monoclinic Zn<sub>3</sub>Be<sub>2</sub>O<sub>5</sub> (zinc beryllium oxide) (C2, #5)
functional: r²SCAN
net moment: 0.00 μB/atom

monoclinic GeSbAsSe<sub>5</sub> (P2<sub>1</sub>/c, #14)
functional: r²SCAN+rVV10
net moment: 0.00 μB/atom

BaNi2SiO6 (R-3m)
functional: r²SCAN+U
remark: the magnetic order is undecided
net moment: 0.04 μB/atom

trigonal Zr<sub>3</sub>Cd<sub>2</sub>B<sub>4</sub> (zirconium cadmium boride) (P-3m1, #164)
functional: r²SCAN
net moment: 0.00 μB/atom

monoclinic PtMoO<sub>5</sub> (platinum molybdenum oxide) (P2<sub>1</sub>/c, #14)
functional: r²SCAN+rVV10
net moment: 0.00 μB/atom

orthorhombic CoPd<sub>17</sub>Si<sub>9</sub> (cobalt palladium silicide) (Amm2, #38)
functional: r²SCAN
remark: the magnetic order is undecided
net moment: 0.07 μB/atom

monoclinic Na<sub>2</sub>BaSiO<sub>4</sub> (P2<sub>1</sub>/m, #11)
functional: r²SCAN
net moment: 0.00 μB/atom

orthorhombic Mn<sub>2</sub>Co<sub>4</sub>Ga intermetallic (Immm, #71)
functional: r²SCAN
net moment: 1.61 μB/atom